Crystal; System; Functional; Remark; Infrared intensity (per cell, field normal to the surface) [km/mol]
SiO2 (amorphous, surface OH: 4.1 nm⁻²); "band of the antisymmetric C-H stretch of CH3 bonded to C (mixed with the antisymmetric C-H stretch of CH3 bonded to N; 3 modes per cell) at the reacting site before the step (O)2Hf(NEtMe)2* + H2O → (O)2Hf(NEtMe)(OH)* + HNEtMe (earlier: Hf(NEtMe)4 binds at O-H and loses NEtMe as HNEtMe, then the grafted group loses NEtMe as HNEtMe to another O-H), lateral cell size 1.5 nm²"; rev-vdW-DF2; "not checked against measurements; one small patch, and a learned potential made the glass"; 6.7